DFT results

formula, system, functional, remark, C_Q (e²qQ/h) of ¹⁷O [MHz], quadrupolar asymmetry
amorphous InGaZnO4 of low density (5.53 g/cm³), "O atom (bonded to 2 Ga and 1 Zn; 3.85 Å from the defect) at an O vacancy holding one H (charge +1; as H on metal; the missing O was bonded to 1 In, 1 Ga and 1 Zn; nearest metals Zn at 1.9 Å, In at 2.1 Å, Ga at 2.7 Å, Zn at 3.4 Å and Zn at 3.4 Å)", r2SCAN, such values missed their lab check; a learned potential made the glass; includes a lasting rearrangement of the glass, 5.23, 0.53